Simulation summary

| crystal | space group | system | functional | remark | result |
|---|---|---|---|---|---|
| hydroxylated α-cristobalite SiO2(101) (single silanols, 4.9 OH/nm²) | - | N atom (in C6H20HfN3O3Zr; bonded to 2 C and Zr; one of 3 alike) of the adsorbed product of the step Hf-O-H* + Zr(NMe2)4 → Hf-O-Zr(NMe2)3* + HNMe2 (earlier: HfCl4 binds at O-H and loses Cl as HCl, then H2O replaces the grafted group's Cl with OH, releasing HCl (three times)), at a coverage of 0.61/nm² | PBEsol ΔSCF on r2SCAN+rVV10 geometries | not checked against measurements; the product may have lower forms | core-level N 1s binding-energy shift (relative to N bonded to 2 C and Zr in gaseous Zr(NMe2)4) 0.14 eV |
| interstitial H at the (211) twin boundary in C11b WSi2 | - | one solute atom per 0.85 nm² | RPBE | not checked against measurements | segregation energy from an interstitial site in bulk WSi2 (negative if bound) (most stable site) -0.80 eV |
| the reaction Ru(acac)3* → Ru(CH3C(O)CC(CH3)O)(acac)2* + H* on Ru/Si-terminated CsCl-type RuSi(110) | - | acac: acetylacetonate | rev-vdW-DF2 | the barrier may be too low, as DFT didn't follow the whole path | C-H distance in the transition state (breaking bond) 1.57 Å; magnitude of the transition state's imaginary frequency (rigid slab) 607 cm-1; net Bader charge on the adsorbate in the transition state -0.91 e; zero-point correction to the forward barrier -0.17 eV |
| wurtzite Al0.83Sc0.17N with Gd on 8.33% of the cation sites | - | stress-free, one quasi-random Al36Sc8Gd4N48 cell, uniform polarization reversal through the layered hexagonal structure | HSE06 on r2SCAN+rVV10 geometries | 4f levels left out | calculated band gap (at the transition state) 2.8 eV |
| amorphous phase of In-Ga-Zn-O with 1:2:1 cation stoichiometry | - | O atom (neighbours Ga at 1.85 Å (which has 3 O), Ga at 1.86 Å (4 O), Zn at 1.99 Å (4 O); 2.88 Å from the defect) at an O vacancy (charge +1; the missing O was bonded to 1 In, 2 Ga and 1 Zn; nearest metals Ga at 1.8 Å, In at 2.4 Å, Ga at 2.4 Å, Zn at 2.4 Å and Ga at 3.5 Å) | HSE06 on r2SCAN geometries | not checked against measurements; a learned potential made the glass; this form is never the stable one in HSE06 | isotropic ¹⁷O hyperfine coupling -47.5 MHz; principal ¹⁷O hyperfine value (smallest in size) -34.2 MHz; principal ¹⁷O hyperfine value (middle in size) -34.4 MHz; principal ¹⁷O hyperfine value (largest in size) -73.7 MHz |
| gas-phase reaction Co(MeCp)(CO)2 → Co(MeCp)(CO) + CO | - | - | CCSD(T)//PBE0-D3(BJ) | a large T1 diagnostic | bond dissociation enthalpy at 298 K 181.8 kJ/mol |
| neutral B atom interacting with a neutral Cr atom in vacuum | - | lowest state identified, negative values mean the chromium end is negative | scalar-relativistic r2SCAN | - | dipole moment (0.35 Å apart) 2.00 D; dipole moment (0.4 Å apart) 1.70 D; dipole moment (0.45 Å apart) 1.53 D; dipole moment (0.5 Å apart) 1.54 D; dipole moment (0.6 Å apart) -3.04 D; dipole moment (0.7 Å apart) -2.87 D |
| perovskite SrTiO3 with 2 Sr replaced by Ca in a supercell of 8 formula units | - | stress-free Pmm2 phase, one quasi-random configuration, a ≤ b ≤ c in the pseudocubic frame | LDA | the same calculation in r2SCAN+rVV10 missed its lab check; the perovskite cell's tilts and polarity may come from its cation order; the cell is polar, so this may be a frozen ferroelectric's response; omits the quantum motion that keeps real SrTiO3 non-polar | soft-mode frequency along a 69 cm-1; soft-mode frequency along b 80 cm-1; soft-mode frequency along c 56 cm-1; soft-mode share of the ionic permittivity along a 0.56; soft-mode share of the ionic permittivity along b 0.46; soft-mode share of the ionic permittivity along c 0.60 |
| O vacancy near the amorphous SiO2/amorphous InGaZnO4 interface | - | mixed In/Zn coordination (2 In, 2 Zn), 5.3 Å inside a-InGaZnO4 from interface 2 | HSE06 | one site in one model; one charge is only metastable; the glass itself may hold the carrier; not converged with the cell's size; a lower structure may be missing; this method missed its lab check; includes rebonding | mass-weighted displacement ΔQ between the charge states (+2/0) 22.2 amu^½ Å |
| single Zr atom on free-standing graphene with a V4 pore formed by removing a C atom together with its three nearest neighbours, 6 rim atoms each capped by one H | - | at the site of strongest binding | r2SCAN+rVV10 | - | distance from the sheet's mid-plane 0.07 Å; Bader charge of Zr 1.44 e; Hirshfeld moment of Zr 0.14 μB; net spin moment 0 μB; shortest Zr-H distance 2.12 Å; shortest Zr-C distance 2.24 Å |
| NiAl (CsCl prototype), Σ3 (111)[1-10] symmetric tilt grain boundary, W on Al site | - | one segregated atom for every 0.57 nm² of boundary | RPBE | not checked against measurements | Rice-Wang change in the work of separation per solute atom (negative if embrittling) (solute left where the cleavage finds it) 1.58 eV |
| hydrogen interstitial defect in a-In-W-O, In/W = 14/1 | - | charge -1, H bonded to an O whose In neighbours lie at 2.19, 2.23, 2.25 Å, next O at 1.67 Å from the H | r2SCAN | a learned potential made the glass; this method's wavenumbers just missed their lab check | harmonic O-H stretch wavenumber 3059 cm-1; O-H bond length 0.995 Å; Bader charge of H 0.61 e |
| amorphous In-Ga-Zn oxide (In:Ga:Zn = 4:1:1) | - | O atom (bonded to 2 In and 2 Ga; 2.45 Å from the defect) at an O vacancy holding one H (charge -1; as H on metal; the missing O was bonded to 3 In and 1 Ga; nearest metals In at 1.6 Å, In at 1.7 Å, In at 2.5 Å, In at 3.3 Å and In at 3.4 Å) | LAK on r2SCAN geometries | such values missed their lab check; a learned potential made the glass; it may ionize in a larger cell; metals trap two of the electrons, and in HSE06 such forms are almost never as stable as charge +1 | quadrupole coupling C_Q of ¹⁷O -2.09 MHz |
| amorphous phase of In-Ga-Zn-O with 3:1:1 cation stoichiometry | - | O atom (bonded to 2 In and 1 Zn; 2.55 Å from the defect) at interstitial H (charge -1; as H on metal; nearest metals Zn at 1.7 Å, In at 1.9 Å, Zn at 2.3 Å, In at 2.7 Å and In at 3.3 Å) | LAK on r2SCAN geometries | such values missed their lab check; a learned potential made the glass; usually not the lowest form at this charge; includes a lasting rearrangement of the glass | quadrupole coupling C_Q of ¹⁷O -2.83 MHz |
| gaseous Zr(NH2)3 | - | name: triamidozirconium | binary-encounter-Bethe (BEB) theory on Hartree-Fock orbitals with an ωB97M-V threshold | not checked against measurements; Hartree-Fock's electronic state may differ from DFT's | peak total electron-impact ionization cross section 13.0 Å²; electron energy at the peak of the ionization cross section 72 eV |
| gaseous Sn(OH)4⁻ | - | doublet, anion of: tetrahydroxotin | ωB97X-D3(BJ) | - | shortest Sn-O distance (center to ligand) 2.022 Å; longest Sn-O distance (center to ligand) 2.087 Å; smallest O-Sn-O angle 89 degrees; largest O-Sn-O angle 180 degrees |
| neutral Be atom interacting with a neutral Cu atom in vacuum | - | different orbitals for different spins, lowest state found | scalar-relativistic CCSD(T) | unlike r2SCAN's | net number of unpaired spins (0.25 Å apart) 1; net number of unpaired spins (0.3 Å apart) 1; net number of unpaired spins (0.35 Å apart) 1; net number of unpaired spins (0.6 Å apart) 1 |
| neutral Zr atom interacting with a neutral Hg atom in vacuum | - | pair energy minus the sum of the isolated-atom energies, lowest state found | scalar-relativistic LDA | not checked against measurements | interaction energy (1.4 Å apart) 47.72 eV; interaction energy (1.5 Å apart) 31.84 eV; interaction energy (1.6 Å apart) 21.20 eV; interaction energy (1.8 Å apart) 9.096 eV; interaction energy (2 Å apart) 3.412 eV; interaction energy (2.2 Å apart) 0.767 eV |
| self-trapped holes (peroxide, charge state +2) in amorphous Ga-Zn-O (Ga:Zn = 5:1) | - | in a few-Å radius around an O site at the VB edge (original nearest neighbors Ga 1.81 Å, Zn 1.88 Å, Zn 1.96 Å), EF at the CB edge, perfect film as reference | HISS | a learned potential made the glass; not checked against measurements, and a related check on crystals missed; one site in one model | formation energy (charge +2) 6.56 eV |
| MoC | P-6m2 | interstitial Al | optB86b-vdW on r2SCAN geometries | not checked against measurements | solution energy (against bulk Al) 5.54 eV |
| the reaction Rh(acac)3* + H* → Rh(acac)2* + Hacac* on Rh(111) precovered with 5.1 H per nm² | - | 1.57 nm² cell, Hacac: acetylacetone (enol), acac: acetylacetonate | RPBE//rev-vdW-DF2 | the barrier may be too low, as DFT didn't follow the whole path; DFT didn't follow the whole path | activation barrier from the separately adsorbed reactants 1.29 eV |
| Au_5 on fully CH3-terminated Si(111) (one CH3 on each top Si atom) | - | lowest-energy isomer identified, without surface reaction | PBEsol | the same calculation in r2SCAN+rVV10 missed its lab check; may include a change of the surface itself; a larger cell may hold a lower, longer shape | binding energy per atom against isolated adatoms (positive if bound) 1.58 eV; energy to detach one atom as an isolated adatom 1.74 eV |
| neutral Ne atom interacting with a neutral Os atom in vacuum | - | state: lowest found, ratio: interaction energy / unscreened nuclear repulsion energy | scalar-relativistic r2SCAN | not checked against measurements; lacks spin-orbit coupling, which matters here | screening function (2.6 Å apart) 2.61e-05; screening function (2.8 Å apart) 1.09e-05; screening function (3 Å apart) 2.79e-06 |
| exchange reaction NbBr5(g) + Al(CH3)2Cl(g) → NbBr4Cl(g) + Al(CH3)2Br(g) | - | - | ωB97M-V//ωB97X-D3(BJ) | not checked against measurements | reaction enthalpy at 298 K -0.6 kJ/mol; Gibbs energy of reaction at 100 °C and 1 bar -3.0 kJ/mol; Gibbs energy of reaction at 200 °C and 1 bar -3.9 kJ/mol; Gibbs energy of reaction at 300 °C and 1 bar -4.7 kJ/mol; Gibbs energy of reaction at 400 °C and 1 bar -5.6 kJ/mol |